Computed values

At the PBEsol ΔSCF on r2SCAN+rVV10 geometries level, a surface Mo atom (bonded to 10 Mo, and to I and Ti of the adsorbate; 0.1 Å above the adsorbate-free surface's top heavy atom; one of 2 alike) beside intact adsorbed TiI4 on bare Mo(110) (coverage 0.89 per nm²) (remark: its lab check passed, but had no case like this; partly dissociated, with a bond stretched by over 18%; at best metastable, as a reacted form is lower) shows a Mo 3d5/2 core-level binding energy (CLBE, Fermi-level reference, aligned to one measured peak) of 227.78 eV and a Mo 3d5/2 BE shift from the substrate signal of -0.12 eV.